DFT results

OH-terminated m-HfO2(-111) (terminal OH: 2.3 nm⁻², bridging OH: 2.3 nm⁻²), surface Hf atom (bonded to 6 O, and to O of the adsorbate; 1.7 Å below the adsorbate-free surface's top heavy atom) beside adsorbed atomic O, adsorbate coverage of 0.76 per nm² by PBEsol ΔSCF on r2SCAN+rVV10 geometries (remark: its lab check passed, but had no case like this; its calibration, in a metal, may not carry over; less sure for a transition metal in a compound) → binding energy E_b of the hafnium 4f7/2 level with respect to the vacuum level of the surface without adsorbates (calibrated to one measured line) 21.02 eV